First-principles data

CaFe2SiC (Cmcm)
functional: r2SCAN
principal EFG component Vzz at the Ca site: 1.42 ×10²¹ V/m²
quadrupole asymmetry parameter for calcium: 0.49
magnitude of the Ca quadrupole coupling constant: 1.40 MHz
highest NQR transition frequency for Ca: 0.293 MHz
principal EFG component Vzz at the Fe site: 3.58 ×10²¹ V/m²
quadrupole asymmetry parameter for iron: 0.22

Li5TlO4 (P42/nmc)
functional: r2SCAN
Pugh's ratio B/G: 1.76
longitudinal acoustic velocity: 5.51 km/s
shear-wave speed cs: 3.14 km/s
Debye sound velocity vD: 3.48 km/s
TD: 478 K
glass limit of κ_lat: 1.4 W/m·K

MgIn (Cm)
functional: r2SCAN
Bader volume averaged over Mg sites: 9.1 Å3
Bader volume averaged over In sites: 37.7 Å3

SrCu4Ga4 (I4/m)
functional: r2SCAN
Bader volume averaged over Sr sites: 21.2 Å3
Bader volume averaged over Cu sites: 17.7 Å3
Bader volume averaged over Ga sites: 16.6 Å3